- wurtzite GaN [P63mc], Mn on Ga's site next to interstitial H, charge +1, spin 2, about Cs symmetry, nucleus: Ga with 4 N at 1.93 to 1.95 Å, 3.32 Å from the atom with the most spin, mean of 2 alike: HSE06 (remark: the isotropic part lacks core polarization) smallest-magnitude principal value of the ⁶⁹Ga hyperfine tensor 16.4 MHz, gallium-69 hyperfine parameter along the principal axis of second-strongest coupling 16.9 MHz, largest-magnitude principal value of the ⁶⁹Ga hyperfine tensor 20.4 MHz
- beta-Ga2O3 [C2/m], Ca on Ga's site next to Ge on Ga's site, charge +1, spin 1/2, on the Ga site with 4 O at a mean 1.84 Å and the Ga site with 6 O at a mean 2.00 Å, about C1 symmetry, nucleus: Ga with 6 O at 1.93 to 2.07 Å, 2.07 Å from the atom with the most spin: HSE06 (remark: the isotropic part lacks core polarization) smallest-magnitude principal value of the ⁶⁹Ga hyperfine tensor -43.3 MHz, gallium-69 hyperfine parameter along the principal axis of second-strongest coupling -44.1 MHz, largest-magnitude principal value of the ⁶⁹Ga hyperfine tensor -45.4 MHz